Calculated properties

Q: What does transition-state theory on r2SCAN+rVV10 give for the reaction HfCl4 → HfCl3* + Cl* at a full inhibitor layer of ethanethiol (bound by EtSH → C2H5S* + ½ H2; 6.1 per nm²) on pristine Cu(111) (cell footprint 1.48 nm², gas pressure set to 10 Pa) (remark: not checked against measurements; from a constrained structure, not a true saddle; includes a rearrangement of the surface; the inhibitors move aside, over an unknown barrier; with estimated vibrations)?
A: The log10 of the prefactor of the reaction from the adsorbed state in s⁻¹ (250 °C) is 12.7 and the log10 of the rate constant of the reaction from the adsorbed state in s⁻¹ (250 °C) is 5.5.

Task: estimate the r2SCAN on r2SCAN+rVV10 geometries result for a C atom (in C4H10O3P; bonded to 3 H and C) of reacted BuPO3H2 (split into C4H10O3P (on Hf) and H (on O)) on OH-terminated m-HfO2(-111) (terminal OH: 2.3 nm⁻², bridging OH: 2.3 nm⁻²) (coverage 0.76 × 10¹⁴ cm⁻²) (remark: other products may be lower).
Answer: Bader charge of C (ground state) 0.05 e, Bader charge of C (with the core hole, counting its charge) -1.08 e and adsorbate's gain of Bader electrons with the core hole (which overstates the charge transfer) 0.06

Q: What does r2SCAN+rVV10 give for an O atom (in a molecule with no bond to the surface; bonded to H and C; donating an H bond to O) of intact adsorbed acetylacetone (enol) on (101) face of alpha-cristobalite SiO2 with 2.4 O-bound trimethylsilyl groups and 2.4 OH groups per square nanometre (coverage 0.61 × 10¹⁴ cm⁻²) (remark: one of several forms of this termination; at best metastable, as a reacted form is lower)?
A: The bond length O-H is 1.02 Å, the bond length O-C is 1.32 Å, the hydrogen-bond length from H to its acceptor (donated to O) is 1.52 Å and the height above the adsorbate-free surface's top heavy atom is 1.3 Å.

Task: estimate the r2SCAN-D4//ωB97X-D3(BJ) result for the gas-phase dissociation SnMe3(NCO) → SnMe3 + NCO (remark: not checked against measurements).
Answer: bond dissociation energy at 0 K 4.02 eV

Task: estimate the r²SCAN result for interstitial H in amorphous InGaZnO4 (cooled at 3 K/ps) (mean over sites) (remark: a learned potential made the glass; not checked against measurements; the RPA puts such levels lower in energy).
Answer: transition level below conduction band (+1/-1, counting only the hydride at -1) -1.09 eV

Q: What does RPBE ΔSCF on r2SCAN+rVV10 geometries give for an N atom (in C6H18N3Sn; bonded to 2 C and Sn) of reacted Sn(NMe2)4 (split into C6H18N3Sn (on Rh) and C2H6N (on Rh)) on bare Rh(111) (coverage 1.01 per nm²) (remark: its lab check passed, but had no case like this; other products may be lower; the hole is probably overscreened in this small cell; a charge-transfer final state, so the main line may lie higher)?
A: The core-level N 1s binding energy (from the Fermi level, calibrated to one measured line) is 397.96 eV.

Task: estimate the r²SCAN result for wurtzite-type Al0.75Sc0.25N with lanthanum substituted on 8.33% of the cation sites ((0001)-oriented film at +3% biaxial strain, single Al32Sc12La4N48 special quasirandom structure, monodomain) (remark: not checked against measurements).
Answer: piezoelectric constant e33 3.03 C/m², piezoelectric constant e31 -0.56 C/m², piezoelectric constant e15 -0.23 C/m² and piezoelectric constant e31,f of a clamped film -2.51 C/m²

Q: What does r²SCAN give for Ru impurity in ZrC (space group Fm-3m, No. 225) (element-rich limits at μi = μi(pure element) or where a vacancy formation energy reaches zero, other compounds neglected) (remark: this method missed its lab check)?
A: The equilibrium activation energy of diffusion by C vacancies, from its most stable site (Zr-rich) is 3.58 eV and the equilibrium activation energy of diffusion by C vacancies, from its most stable site (C-rich) is 7.01 eV.